M-type LuTaO₄ (C2/c, monoclinic) by r²SCAN-L -> calculated widest DOS gap near the Fermi level EF 4.291 eV, calculated highest occupied to lowest unoccupied eigenvalue gap 4.291 eV
Sn4PtS9Se (Cm) by vdW-DF-cx -> calculated widest DOS gap near the Fermi level EF 1.298 eV, calculated highest occupied to lowest unoccupied eigenvalue gap 1.298 eV
InAl3Sb4 (P-4m2), Sn substituting for Sb (next to 4 Al), 1 in 16 by DFT (r2SCAN) -> calculated widest DOS gap near the Fermi level EF 1.065 eV, calculated highest occupied to lowest unoccupied eigenvalue gap 0.000 eV